DFT results

## C15 HfFe2
r2SCAN results
μ_0M: 0.99 T
Fermi-level spin polarization: -5 %
expt.: saturation moment per atom 0.973 μB (MgCu2 type)

## BaDy2NiO5 (space group Immm, #71)
r2SCAN+U results
B_0: 148 GPa

## CsTe2F9 (space group P-1, #2)
r2SCAN+rVV10 results
volume per atom: 17.1 Å^3/atom

## ZrV3O9 (space group Cc, #9)
r2SCAN+U shifted to the HSE06 gap results
refractive index n (λ → ∞): 2.08
high-frequency dielectric constant: 4.32
RI at 589 nm: 2.57
birefringence in the long-wavelength limit: 0.102
birefringence at 589 nm: 0.527
direct absorption onset at α = 1 μm⁻¹: 2.04 eV

## Ca3Ga2Si3O12 (space group Ia-3d)
r2SCAN results
n-type DOS effective mass: 0.44 m₀
N_c at 300 K: 7.4e+18 cm^-3
energy offset of the second conduction band from the first: 0.91 eV
effective mass of a hole (m*_h): 7.4 m₀
m*_DOS,h: 10 m₀
N_v at 300 K: 8.4e+20 cm^-3

## Mn4SnH2Si4B2O18 (space group P-1)
r2SCAN+U results
n-type DOS effective mass: 0.42 m₀
N_c at 300 K: 6.8e+18 cm^-3
E(next same-spin CB) − E(lowest CB): 1.56 eV
opposite-spin CB edge relative to the overall CB minimum: 0.02 eV
effective mass of a hole (m*_h): 9.6 m₀
m*_DOS,h: 6.3 m₀

## TiVGeC (space group P-3m1)
r2SCAN results
average Bader volume of Ti: 9.2 Å3
average Bader volume of V: 9.1 Å3
average Bader volume of Ge: 19.9 Å3
average Bader volume of C: 11.9 Å3

## Au5Al2 (space group C2/c, #15)
r2SCAN results
R at λ = 450 nm: 65 %
R at λ = 550 nm: 70 %
R at λ = 633 nm: 74 %
R at λ = 650 nm: 75 %

## C6H22N4O16P4Zn4 (space group P-1, #2)
r2SCAN + SOC results
spin-orbit-induced spin splitting in the valence band: 0.00 meV
spin-splitting coefficient α_VB: 0.00 eV Å
conduction-electron spin splitting: 0.00 meV
conduction-band spin-splitting constant α: 0.00 eV Å

## OsO3F2 (space group P2_1/c, #14)
r2SCAN+rVV10 results
Bader partial charge averaged over Os sites: 3.01 e
Bader partial charge averaged over O sites: -0.59 e
Bader partial charge averaged over F sites: -0.63 e

## Ag3B5O9 (space group P2_12_12_1, #19)
r2SCAN results
electron effective mass: 0.84 m₀

## Sc6MnIn2 (space group P-62m)
r2SCAN + SOC results
MCA constant: 0.049 MJ/m³
magnetic anisotropy energy (MAE): 0.063 meV per magnetic atom

## Ba2GdCl7 (space group P2_1/c, #14)
r2SCAN+rVV10 results
average Bader volume of Ba: 25.7 Å3
average Bader volume of Gd: 16.2 Å3
average Bader volume of Cl: 29.9 Å3

## La2Fe3 (space group P-3m1, #164)
r2SCAN+rVV10 results
DOS at E_F: 0.93 per eV per atom

## Pd3SbTe (space group Pmc2_1, #26)
r2SCAN results
resistivity–mean free path product along the worst axis: 37.1 ×10⁻¹⁶ Ω m²

## Rb6HCl5 (space group C2/m)
r2SCAN+rVV10 results
electron effective mass: 1.00 m₀

## V2Rh5Pt (space group Amm2, #38)
r2SCAN results
formation enthalpy: -0.45 eV per atom

## Ni2AuAl (space group P4/mmm)
r2SCAN results
DOS(E_F) (with SOC): 0.28 per eV per atom

## Rb3Ag2PuCl9 (space group C2/m)
r2SCAN+U results
average Bader volume of Rb: 30.4 Å3
average Bader volume of Ag: 18.5 Å3
average Bader volume of Pu: 18.7 Å3
average Bader volume of Cl: 33.0 Å3

## Mg4NiSb (space group Immm, #71)
r2SCAN results
absorption cross section per unit volume of a small sphere in water from 400 to 700 nm: 12 μm²/μm³
absorption cross section per unit volume of a small sphere in water from 700 to 1350 nm: 4.4 μm²/μm³

## Pd7AgAu4 (space group P-1)
r2SCAN results
μ_0M: 0.024 T
Fermi-level spin polarization: -20 %

## PrFeSb3 (space group Pbcm, #57)
r2SCAN results
DOS at E_F: 0.38 per eV per atom

## Pd3CuTe (space group P2_1/m, #11)
r2SCAN results
n(Te 5p) per atom summed over filled states: 4.0
E_F-referenced center of mass of the occupied Te 5p partial DOS: -5.24 eV

## BaCdGeS4 (space group Fdd2, #43)
r2SCAN+rVV10 shifted to the HSE06 gap results
refractive index at 589 nm for light polarized along a: 2.29
n (E ∥ b, λ = 589 nm): 2.23
n_c(589 nm): 2.37